Computed values

## Sn₂ZrS₃Se₃ in P3m1, trigonal, As-on-S substitution (AsS) (site 3 of 3), 1 in 12
r²SCAN+D3(BJ) results
ΔE_sub: 2.04 eV

## AlGa₃AsSb₃ in Pmm2, orthorhombic, Mg-on-Ga substitution (MgGa) (next to 4 Sb), 1 in 12
DFT-PBEsol results
remark: doubtful
ΔE_sub: 0.39 eV

## Cu₄PtSr in P-6m2, hexagonal, Au-on-Cu substitution (AuCu) (6-fold site), 1 in 24
DFT-r2SCAN results
ΔE_sub: -0.54 eV

## wurtzite ZnTe in P6₃mc, hexagonal, Au-on-Zn substitution (AuZn), 1 in 18
DFT-PBEsol results
ΔE_sub: 1.30 eV